Simulation summary

Formula	Space group	System	Method	Remark	Surface energy per unit area [J m⁻²]
Sc3Zr2Co2	C2/m	(001) surface, 7.4 Å film	SevenNet-l3i5 (machine-learned potential)	-	0.97
monoclinic WTi3Mo2C6(100) surface	C2/m	9.2 Å thick film	hybrid DFT (HSE06)	doubtful: it includes the strain energy of another functional's geometry	3.23
CdHg3ZnTe5	R3m	(11-20) surface, 9.1 Å film	PET-OMat-S (machine-learned potential)	-	0.12
triclinic Pt7Ni4(100) surface	P-1	9.1 Å thick film	BEEF-vdW	doubtful: it includes the strain energy of another functional's geometry	1.80
monoclinic MgSnFeF6(100) surface	C2	5.3 Å thick film	HSE12s	doubtful: it includes the strain energy of another functional's geometry	0.30
Ba2La4Sb3O2	I4/mmm	(101) surface, 9.7 Å film	WC	-	0.85
monoclinic ScPdIn2(110) surface	C2/m	4.5 Å thick film	hybrid DFT (HSE06)	doubtful: it includes the strain energy of another functional's geometry	1.04
orthorhombic TiTaNbMo6(110) surface	Fmm2	8.6 Å thick film	optB88-vdW	doubtful: it includes the strain energy of another functional's geometry	3.03
Sr2Pd2Ga	Fdd2	(100) surface, 5.1 Å film	DFT (r2SCAN)	doubtful: it includes the strain energy of another functional's geometry	0.88
rhombohedral ZnAl4As4Se(11-20) surface	R3m	4.0 Å thick film	vdW-DF3-opt2	doubtful: it includes the strain energy of another functional's geometry	0.68
hexagonal BaCuSi(11-20) surface	P-6m2	8.2 Å thick film	r2SCAN+SOC	-	0.79
monoclinic PtPd5(100) surface	C2/m	6.7 Å thick film	DFT (r2SCAN)	-	1.60
orthorhombic Sr2In3(100) surface	Fdd2	5.6 Å thick film	DFT (r2SCAN)	-	0.66
hexagonal V4GaGeC2(11-20) surface	P-6m2	5.9 Å thick film	HSE12	doubtful: it includes the strain energy of another functional's geometry	2.71
IrBiSe	P213	(001) surface, 12.6 Å film	DFT (LDA)	doubtful: it includes the strain energy of another functional's geometry	1.17
cubic AuAg3In8(111) surface	Pm-3m	7.6 Å thick film	SevenNet-0 (machine-learned potential)	-	0.38